DFT results

Within HSE06, Be on Si's site next to Mg on Si's site in 4H-SiC (P63mc) (4H polytype, charge 0, spin 1, on the hexagonal site of Si and the hexagonal site of Si, about C1 symmetry, nucleus: C with 3 Si at 1.85 to 1.86 Å and 1 Mg at 2.16 Å, 3.39 Å from the atom with the most spin) (remark: may be spin-contaminated) is found to have a smallest-magnitude principal value of the ¹³C hyperfine tensor of 4.28 MHz, an intermediate-magnitude principal value of the ¹³C hyperfine tensor of 5.52 MHz, an A(¹³C) principal value (largest in magnitude) of 56.8 MHz and a core contribution to A_iso(¹³C) of -21.0 MHz.